First-principles data

BaIn2Te4 (I422) (element: Ba) was studied in PET-OMAD, harmonic (on a structure that the potential relaxed and DFT didn't), where its lowest Γ-point optical phonon frequency from a machine-learned potential (negative if imaginary) equals 32 cm^-1, its MLIP highest zone-center phonon frequency without the non-analytical correction equals 188 cm^-1, its lowest phonon frequency at cell-doubling wavevectors from a machine-learning potential (negative if imaginary) equals 24 cm^-1, its most negative phonon frequency (MLIP, 0 if no imaginary modes) equals 0 cm^-1, its MLIP maximum phonon frequency equals 189 cm^-1 and its first moment of the normalised phonon DOS from a machine-learned potential equals 91 cm^-1. Ag2 Cl6 Na1 Y1 (R-3, no. 148) was studied in r2SCAN+rVV10, where its magnetization M equals 0.00 μB/atom. Within Boltzmann equation in r2SCAN, K2 Li3 O4 Tl1 (P-1, no. 2) (temperature: 300) is found to have a directionally averaged lattice thermal conductivity κ_L at 300 K from the r2SCAN phonon BTE of 1.21 W/m-K, a lattice contribution to the thermal conductivity along the least conducting axis at 300 K, calculated by solving the BTE with the r²SCAN functional of 0.97 W/m-K, a lattice thermal conductivity anisotropy ratio κ_max/κ_min at 300 K (BTE, r2SCAN) of 1.44, a mean fractional phonon linewidth ⟨Γ/ω⟩ at T = 300 K from r²SCAN of 7.1 % and a relative coherence contribution to the lattice thermal conductivity at 300 K (r2SCAN) of 36 %. Ag5 F1 Li2 (R-3m, no. 166) was studied in r2SCAN+rVV10, where its ρ equals 8.21 g/cm^3, its E_coh equals 3.30 eV/atom and its DOS at the Fermi level equals 0.198 per eV per atom. Hg2 In1 Na1 O4 (P-3m1, no. 164) was studied in DFT (r2SCAN), where its formation energy equals -0.91 eV/atom. Within DFT (r2SCAN), KAg2AuO2 (Ibam) is found to have a ρ of 7.48 g/cm^3, a formation energy ΔE_cp relative to the most competing phases of 101 meV/atom and an E_coh of 3.12 eV/atom. half-Heusler lithium zinc phosphide was studied in DFT (r2SCAN), where its high-frequency dielectric constant ε_∞ (r2SCAN) equals 8.77. bismuth tungstate (Bi2WO6) (Aea2, no. 41) was studied in DFT (r2SCAN), where its magnetization M equals 0.00 μB/atom. Within hybrid DFT (HSE06), Ge2 I6 K1 Rb1 (P21, no. 4) is found to have a calculated E_g of 3.06 eV. Within DFT (r2SCAN), C2 In2 Pb3 Zr3 (R-3m, no. 166) is found to have a ρ of 8.91 g/cm^3, a formation energy ΔE_cp relative to the most competing phases of 39 meV/atom, an E_coh of 5.07 eV/atom and a DOS at the Fermi level of 0.35 per eV per atom. Ni2 Si1 Zr1 (P63/mmc, no. 194) was studied in DFT (r2SCAN) (remark: the magnetic order is undecided), where its maximum local magnetic moment equals 0.11 μ_B, its magnetization equals 0.05 T, its magnitude of the spin polarisation P at the Fermi energy equals 38 % and its lowest energy among non-FM spin configurations, referenced to FM equals 1 meV per magnetic atom. Within PBEsol, harmonic, Ru1 Se1 Sn1 (Pmn21, no. 31) (element: Sn) is found to have a PBEsol frequency of the lowest zone-center optical mode (imaginary given as negative) of 78 cm^-1, a highest Γ-point phonon frequency without LO-TO splitting (PBEsol) of 281 cm^-1, a lowest phonon frequency at cell-doubling q-points (PBEsol, negative if imaginary) of 58 cm^-1, a most negative phonon frequency (PBEsol, 0 if no imaginary modes) of 0 cm^-1, a highest phonon frequency calculated with PBEsol of 302 cm^-1 and a ⟨ω_ph⟩ from PBEsol of 177 cm^-1. Ga4 In33 Rh5 Zn2 (P4, no. 75) (wavelength: 633, thickness: 10) was studied in r2SCAN, from the optical spectrum, where its conduction-electron plasma energy equals 2.81 eV. Within hybrid DFT (HSE06), beryllium metaphosphate (BeP2O6) (P43212, no. 96) is found to have a calculated smallest direct gap of 7.98 eV. Within hybrid DFT (HSE06), Cd2 Se4 Sn1 (I-4, no. 82) is found to have a calculated E_g of 1.66 eV. InGaF4 (Cmcm) was studied in HSE06, on the structure from r2SCAN, of the electrons alone, at long wavelengths, where its HSE06 birefringence equals 0.146 and its HSE06 refractive index equals 1.698.